First-principles data

trigonal MgLuCuP2 (P3m1, No. 156) by DFT (PBEsol) -> lowest optical phonon at the zone centre (negative if imaginary) 92.66 cm⁻¹
BiRhI6 (C2), -1.5% uniaxial strain along [100] by HSE06+D3(BJ) -> lowest optical phonon at the zone centre (negative if imaginary) 22.01 cm⁻¹
tetragonal Co2PtNi (I4/mmm, No. 139), -3% equibiaxial strain in (100) by PET-OMat-S (machine-learned potential) -> lowest optical phonon at the zone centre (negative if imaginary) 170.5 cm⁻¹
tetragonal CuInGa4S8 (P-42m, No. 111) by DFT (PBEsol) -> lowest optical phonon at the zone centre (negative if imaginary) 62.11 cm⁻¹
wurtzite CdSe (P63mc), +2% biaxial strain in the (10-10) plane, other dimensions held by HSEsol -> lowest optical phonon at the zone centre (negative if imaginary) 39.44 cm⁻¹
orthorhombic In4AlAs2P3 (Imm2, No. 44) by DFT (PBEsol) -> lowest optical phonon at the zone centre (negative if imaginary) 44.91 cm⁻¹, mean lattice thermal conductivity at 300 K 16.70 W/(m K), mean lattice thermal conductivity at 300 K with a single isotope of each element 16.74 W/(m K)
hexagonal Y3CuIn2Al3 (P-62m, No. 189) by DFT (PBEsol) -> lowest optical phonon at the zone centre (negative if imaginary) 88.72 cm⁻¹, resistivity from phonons at 300 K (in the basal plane) 31.76 μΩ cm, resistivity from phonons at 300 K (along c) 61.78 μΩ cm, electron-phonon coupling constant λ 0.330, electrons' mean free path at 300 K 5.862 nm
tetragonal Sc3Zn2In (P4/mmm, No. 123) by SevenNet-0 (machine-learned potential) -> lowest optical phonon at the zone centre (negative if imaginary) 61.55 cm⁻¹